DFT results

At the optB88-vdW//rev-vdW-DF2 level, MoBr adsorbed on Si-terminated Mo5Si3(110) (remark: the same calculation in rev-vdW-DF2 missed its lab check) shows an energy of formation from Mo(s), HBr(g) and H2(g) of -0.74 eV.
At the DD-PBE0 level, the molecular N2 interstitial defect in a-In2O3 (averaged over sites bordering voids, Fermi level at the bottom of the conduction band, N2 gas as reference) (remark: a learned potential made the glass; not checked against measurements; without dispersion) shows an energy required to form the defect in charge state 0 of 1.45 eV.